Simulation summary

When ordered Mg$_{0.5}$Zn$_{0.5}$Hf (P4mm) is calculated with r2SCAN meta-GGA, the enthalpy of formation is -0.10 eV/atom.
When Sr2Ir2GaSn (P4mm) is calculated with DFT-LDA (remark: doubtful: it includes the strain energy of another functional's geometry), the enthalpy of formation is -0.48 eV/atom.
When TaRhIr$_2$ (P4/mmm) is calculated with HSE06 hybrid DFT (remark: doubtful: it includes the strain energy of another functional's geometry), the enthalpy of formation is -0.85 eV/atom.
When TlAsF$_6$ (thallium hexafluoroarsenate) (R-3) is calculated with PET-MAD-S 1.6 (machine-learned potential), the enthalpy of formation is -2.36 eV/atom.
We ran DFT (PBEsol) on ordered Cd$_{0.5}$Mg$_{0.5}$S$_{0.5}$Te$_{0.5}$ (Pmm2) and found that its enthalpy of formation is -0.78 eV/atom.
When W$_2$Cu$_3$Zn (P4/mmm) is calculated with DFT-LDA, the enthalpy of formation is 0.16 eV/atom.
We ran AM05 on ScHfRuFe (F-43m) and found that its enthalpy of formation is -0.42 eV/atom.
When Be2Zn2S3Se (Pm) is calculated with DFT (PBEsol), the enthalpy of formation is -0.86 eV/atom.
We ran PET-OMAD-S (machine-learned potential) on InGa3As2N2 (Pm) and found that its enthalpy of formation is -0.14 eV/atom.
We ran BEEF-vdW on TiPdAuIn (F-43m) and found that its enthalpy of formation is -0.38 eV/atom.
We ran WC on CSi$_3$ (P3m1) and found that its enthalpy of formation is 0.28 eV/atom.
When CaScAg$_2$Pb$_2$ (P-3m1) is calculated with DFT (PBEsol), the enthalpy of formation is -0.35 eV/atom.